First-principles data

(001) surface of silicon after addition of 4 N and 2 H (geometry 855571)
functional: PBEsol
energy from the start: -4.15 eV